First-principles data

DFT-r2SCAN predicts that Gd5Ru2 (C2/c, monoclinic) has a formation energy of -0.27 eV/atom.

DFT-r2SCAN gives MgTiMoO6 (P42nm) a formation energy of -2.69 eV/atom.

DFT-r2SCAN gives TiPt6Cu5 (Cmmm, orthorhombic) a formation energy of -0.43 eV/atom.

DFT-r2SCAN gives BaPH (R3m, rhombohedral) a formation energy of -0.91 eV/atom.

DFT-r2SCAN predicts that NbNi2Pd3 (Cmmm, orthorhombic) has a formation energy of -0.20 eV/atom.

r²SCAN+rVV10 gives gallium sesquisulfide (Cmc21, orthorhombic) a formation energy of -0.75 eV/atom. Experiment gives Ga2S3 (Cc) a formation enthalpy of -122.8 kcal/mol (298 K).

DFT-r2SCAN gives Mg2MnPd6 (P42/mnm, tetragonal) a formation energy of -0.52 eV/atom.

DFT-r2SCAN predicts that TiTaMn (Imma) has a formation energy of 0.03 eV/atom.

r²SCAN+U+rVV10 gives RbVBr3 (P63cm, hexagonal) a formation energy of -1.56 eV/atom.

r²SCAN+rVV10 gives Ag6RhBr12 (R-3, rhombohedral) a formation energy of -0.38 eV/atom.

DFT-r2SCAN predicts that MgTi3 (P-6m2) has a formation energy of 0.10 eV/atom.

r²SCAN+rVV10 predicts that Sr3SnAt2 (Immm, orthorhombic) has a formation energy of -1.21 eV/atom.

r²SCAN+rVV10 gives Ca3Ga2Sb4 (C2/c, monoclinic) a formation energy of -0.77 eV/atom.

r²SCAN+rVV10 gives Tl2NpS2Cl2 (C2/m) a formation energy of -1.42 eV/atom.

DFT-r2SCAN predicts that YZrAu (P21/m, monoclinic) has a formation energy of -0.56 eV/atom.

r²SCAN+rVV10 predicts that C8H14O10 (P21/c) has a formation energy of -0.81 eV/atom.

r²SCAN+rVV10 gives Sc2IBr3 (C2/m, monoclinic) a formation energy of -1.64 eV/atom.

DFT-r2SCAN gives Hf3Pd (P4/mmm) a formation energy of -0.34 eV/atom.

DFT-r2SCAN predicts that CoAuZn5 (P4/mmm, tetragonal) has a formation energy of -0.05 eV/atom.

DFT-r2SCAN gives Mn2Co4GaSn (R-3m) a formation energy of -0.16 eV/atom.

r²SCAN+rVV10 gives Rb2ScNpSe4 (P2/m) a formation energy of -1.81 eV/atom.

r²SCAN+rVV10 gives C12H15ClN2O2S (P-1, triclinic) a formation energy of -0.22 eV/atom.

DFT-r2SCAN predicts that TaMnIrPt (Pmmm, orthorhombic) has a formation energy of -0.61 eV/atom.

DFT-r2SCAN predicts that MgTi3Rh4 (R-3m, rhombohedral) has a formation energy of -0.80 eV/atom.

DFT-r2SCAN gives Ca2RhSnO6 (P21/c, monoclinic) a formation energy of -2.16 eV/atom.

DFT-r2SCAN gives La3ReO8 (Cmcm) a formation energy of -3.09 eV/atom.

r²SCAN+U+rVV10 predicts that Cs3AgCu2Cl8 (C2/m) has a formation energy of -1.40 eV/atom.

r²SCAN+U predicts that BaMnV2O8 (P-3, trigonal) has a formation energy of -2.49 eV/atom.

r²SCAN+U gives LiRaVF6 (C2, monoclinic) a formation energy of -3.52 eV/atom.

DFT-r2SCAN predicts that Cu5ZnAl2 (I41/amd, tetragonal) has a formation energy of -0.19 eV/atom.

DFT-r2SCAN gives LaCd3P3 (P63/mmc, hexagonal) a formation energy of -0.68 eV/atom.

DFT-r2SCAN predicts that Cr6CN2 (P-31m, trigonal) has a formation energy of -0.29 eV/atom.